lithium arsenide [P6/mmm] was studied in DFT-PBE, where its lattice constant a equals 4.534 Å, its c-axis lattice parameter equals 4.930 Å, its volumetric mass density equals 1.811 g/cm³, its nearest-neighbor distance averaged over all atoms equals 2.542 Å and its min. internuclear distance equals 2.465 Å. In experiments on Li3As (hexagonal, P63/mmc), the density is 2.42 g/cm³ (calculated density).